DFT results

| Formula | Space group | System | Functional | Remark | Result |
|---|---|---|---|---|---|
| tetragonal Fe3Cu | P4/mmm | using the Fe3Ir cell parameters | BEEF-vdW | - | bulk modulus 101 GPa |
| C10H14O4Pt | P-1 | - | rVV10 | doubtful | hole mass (harmonic mean over directions) 2.343 m_e |
| rhombohedral HfSeH2 | R3m | - | vdW-DF2 | doubtful | mean electron effective mass 0.39 electron masses |
| tetragonal Co5Al | P4/mmm | - | PET-OMat-S (machine-learned potential) | without LO-TO splitting | highest zone-center phonon frequency 326 cm⁻¹ |